First-principles data

Task: estimate the the study of adsorption in HSE06 (starting from r2SCAN+rVV10's structures) result for the (1 0 0) face of barium strontium tin oxide (Ba3Sr2Sn4O13) (Cmcm, no. 63) (slab: large).
Answer: E_ads of CO (HSE06) -0.64 eV